Simulation summary

With HSE, we obtain for a chlorine-on-oxygen substitution (site 1 of 9) in monoclinic GaAlO<sub>3</sub> (Cm, no. 8) (1 out of 27) (remark: doubtful: it includes the strain energy of another functional's geometry) a ΔE<sub>sub</sub> of 8.8 eV. With BEEF-vdW, we obtain for monoclinic ScTi<sub>7</sub>As<sub>8</sub> (Cm, no. 8) an average DOS within approximately ±0.4 eV of the Fermi level of 0.560 states/eV per atom. With r²SCAN, we obtain for the (010) surface of LaCuO3 (Ama2) (12.7 Å film) an EA of 4.0 eV. With r²SCAN, we obtain for the neutral carbon vacancy in trigonal Ta<sub>2</sub>CN (P-3m1, no. 164) (cell size N<sub>atoms</sub> = 32) a mean outward displacement of first-shell atoms from the defect site of 0.041 Å and a maximum change in position of a host atom of 0.108 Å. With r²SCAN-L, we obtain for tetragonal CaLaCo<sub>4</sub>Ge<sub>4</sub>(101) (P4/mmm, no. 123) (14.8 Å slab) an average DOS within approximately ±0.2 eV of the Fermi level of 0.604 states/eV per atom. Calculations on a manganese-on-aluminum substitution in trigonal Co<sub>2</sub>AlSi<sub>2</sub> (P-3m1, no. 164) (1 out of 6) with HSE yield an average DOS within approximately ±0.4 eV of the Fermi level of 0.237 states/eV per atom, a near-E<sub>F</sub> spin polarization of -8.71 %, a total spin magnetic moment of the cell of 4.277 Bohr magnetons and a maximum site-projected spin moment of 3.807 Bohr magnetons. Calculations on hexagonal Y<sub>3</sub>AuAl<sub>3</sub>Ge<sub>2</sub> (P-62m, no. 189) with HSE (remark: doubtful: it includes the strain energy of another functional's geometry) yield an E<sub>form</sub> of -0.8 eV per atom. With optB86b-vdW, we obtain for a germanium-on-magnesium substitution in MgSiO<sub>3</sub> post-perovskite (Cmcm, no. 63) (1 out of 6) a calculated largest spacing between adjacent energy levels near the Fermi level of 3.469 eV and a calculated highest occupied to lowest unoccupied eigenvalue gap of 3.469 eV. As measured, undoped MgSiO3 (enstatite, Pbca) has a band gap of 8.8 eV (300 K, normal-incidence specular reflectance). With HSE, we obtain for a thin (110)-oriented layer of TiTaMoIr (≈9 Å thick, Ir → Co substitution at the outermost Ir sites) a vacuum work function of 4.5 eV. With HSE, we obtain for tetragonal Hf<sub>4</sub>CoAg(110) (P4/mmm, no. 123) (8.9 Å slab) (remark: doubtful) a vacuum work function of 3.9 eV. Calculations on Zr6MnCu (Cmmm) with GGA-PBEsol yield a volume per atom of 19 Å^3/atom. With SevenNet-l3i5 (machine-learned potential), we obtain for Ba substituting for Sr (site 2 of 2) in Sr3ScTa2O9 (P-3m1) (1 in 6) a ΔE<sub>sub</sub> of 0.0 eV. With GGA-PBEsol, we obtain for neutral antisite calcium on the strontium sublattice in tetragonal ordered Sr<sub>0.5</sub>Ca<sub>0.5</sub>IrSi (P4mm, no. 99) (cell size N<sub>atoms</sub> = 24) an average DOS within approximately ±0.4 eV of the Fermi level of 0.482 states/eV per atom. With r²SCAN, we obtain for SnNi2Se2S (C2/m) a bulk elastic modulus of 64 GPa. With r²SCAN+D3(BJ)-ATM, we obtain for the neutral niobium vacancy in orthorhombic Y<sub>3</sub>NbO<sub>7</sub> (C222<sub>1</sub>, no. 20) (cell size N<sub>atoms</sub> = 44) a total spin magnetic moment of the cell of 5 Bohr magnetons and a maximum site-projected spin moment of 0.944 Bohr magnetons. Calculations on neutral antisite aluminum on the gallium sublattice in trigonal InGaAlN<sub>3</sub> (P3m1, no. 156) (24-atom host supercell, chemical potentials taken from the elemental phases) with MACE-MPA-0 (machine-learned potential) yield a defect formation enthalpy ΔH<sub>f</sub> of -1.8 eV. Calculations on tetragonal Fe<sub>2</sub>PtAl<sub>3</sub>(110) (P4/mmm, no. 123) (8.2 Å slab) with GGA-PBEsol yield an E<sub>surf</sub> of 2.0 J m-2. With BEEF-vdW, we obtain for the (10-10) surface of Mg4AuZn3 (R-3m) (6.6 Å film) an average DOS within approximately ±0.2 eV of the Fermi level of 0.406 states/eV per atom. With r²SCAN, we obtain for Te substituting for Sb (site 4 of 4) in HgGa4Sb4Se (Cm) (1 in 12) a lattice constant a of 7.580 Å, a b of 4.357 Å, a c of 17.96 Å, an average bond length at the dopant site (4 nearest neighbors) of 2.818 Å and a change in average atomic volume of 1.487 %. With r²SCAN, we obtain for monoclinic ordered BiPTe<sub>0.25</sub>S<sub>0.75</sub> (Pm, no. 6) (remark: doubtful: it includes the strain energy of another functional's geometry) a formation energy referenced to the Pnma phases of BiPTe and BiPS of 22.49 meV/atom. Calculations on the neutral arsenic vacancy (site 2 of 5) in orthorhombic GaAl<sub>5</sub>PAs<sub>5</sub> (Pmm2, no. 25) (24-atom host supercell, chemical potentials taken from the elemental phases) with PET-OMAD-S+D3(BJ) (machine-learned potential) yield a defect formation enthalpy ΔH<sub>f</sub> of 3.1 eV. With HSE, we obtain for orthorhombic Ru<sub>5</sub>PdGa<sub>6</sub>(001) (Immm, no. 71) (6.4 Å slab) (remark: doubtful: it includes the strain energy of another functional's geometry) an E<sub>surf</sub> of 2.1 J m-2. With r²SCAN, we obtain for the neutral oxygen vacancy in trigonal SrRhCoO<sub>6</sub> (P312, no. 149) (cell size N<sub>atoms</sub> = 27) a total spin magnetic moment of the cell of 6 Bohr magnetons and a maximum site-projected spin moment of 0.954 Bohr magnetons. Calculations on rhombohedral Au<sub>2</sub>In<sub>2</sub>SnBi(11-20) (R3m, no. 160) (9.3 Å slab) with GGA-PBEsol yield an average DOS within approximately ±0.2 eV of the Fermi level of 0.526 states/eV per atom.